When the (100) facet of tetragonal MnRh2Sb (slab thickness = 6.1 Å) is calculated with DFT (PBEsol), the near-Fermi-level density of states (DOS, window half-width ≈ 0.2 eV) is 0.656 states/eV per atom, the spin polarisation in the vicinity of the Fermi level is 18.35 % and the largest atomic spin magnetic moment is 4.105 Bohr magnetons.
When Sc4ZrZn (space group P4/mmm) is calculated with DFT (r2SCAN), the a-axis length is 3.260 Å and the c lattice constant is 12.78 Å.